First-principles data

With vdW-DF-cx, we obtain for AlN2Sc (C2/m) (+0.8% biaxial strain parallel to (010)) an electron effective mass m* of 0.35 m_0.
In experiments on BaTiO3 (P4mm), the electron mass is 6.5 m_e (n-type). With DFT (PBEsol), we obtain for cubic barium titanium oxide an electron effective mass m* of 0.57 m_0.